First-principles data

[r2SCAN+rVV10//rev-vdW-DF2] adsorbed CH2 on Mo(110) (cyclopentadienyl precoverage 2.3 nm⁻²), 1.75 nm² cell (remark: the same calculation in rev-vdW-DF2 missed its lab check on clean surfaces): energy of formation from CH4(g) and H2(g) = 0.20 eV
[r2SCAN] an O vacancy near the interface of ZrO2/SiO2 on Si(001), 0.4 Å into the amorphous SiO2 from interface 3, the second interface of SiO2 with ZrO2, at a site bonded to 1 Si + 2 Zr, Fermi level at the VBM of Si, against O2 molecules (remark: one site in one model; not checked against measurements): ΔHf (q = +2) = 6.43 eV, ΔHf (q = 0) = 5.66 eV
[r2SCAN+rVV10//rev-vdW-DF2] CH3CCHC(CH3)O adsorbed on Al/Ru-terminated RuAl(110) (remark: the same calculation in rev-vdW-DF2 missed its lab check; the slab's lower magnetic state isn't used): formation energy relative to CH4(g), H2O(g) and H2(g) = 3.99 eV
[r2SCAN] vacant O site near the boundary between non-crystalline ZrO2 and non-crystalline Al2O3, 1.9 Å into the amorphous Al2O3 from interface 1, at a site bonded to 3 Al, Fermi level at the VBM of amorphous ZrO2, against O2 molecules (remark: one site in one model; not converged with the cell's size; a lower structure may be missing; not checked against measurements): ΔHf (q = +2) = -0.91 eV
[RPBE//rev-vdW-DF2] N(CH3)2 on Al-terminated Al3Ta(110) with 8.6 O atoms per nm² preadsorbed, 1.4 nm² cell (remark: the same calculation in rev-vdW-DF2 missed its lab check on clean surfaces; the surface itself rearranges; the layer rearranges into a lower form than its reference; the search may have missed a lower arrangement of the layer): formation energy relative to CH4(g), NH3(g) and H2(g) = 1.08 eV, coverage-induced change in adsorption energy from the clean surface (positive if weaker) = -0.54 eV
[HISS] V_Si near the HfSiO4/Si(001) interface, 8.6 Å into the Si from interface 1, the upper (001) face of Si against HfSiO4, at a site bonded to 4 Si, Fermi level at the VBM of Si, against Si (remark: one site in one model; not checked against measurements): ΔHf (q = +1) = 4.20 eV, ΔHf (q = 0) = 4.69 eV, ΔHf (q = -2) = 6.92 eV
[rev-vdW-DF2] Co/Si-terminated CoSi2(110) with adsorbed CHC(CH)N (remark: this method missed its lab check): formation energy relative to CH4(g), NH3(g) and H2(g) = 3.07 eV
[DD-PBE0] H at an interstitial site in amorphous In-Sn-Zn oxide (In:Sn:Zn = 3:1:2 at. ratio), mean over sites, Fermi level at the conduction band minimum, against ½H2 (remark: a learned potential made the glass; not checked against measurements): charged-state formation energy (q = +1) = -0.79 eV, formation energy E_form at net charge -1, using only hydride-type structures at net charge -1 = 1.04 eV